K3InBr4 (I4/mmm) was studied in LDA, where its bulk modulus equals 22 GPa.
Cs2H4KRb (Cmmm) was studied in HSE, where its bulk modulus equals 11 GPa.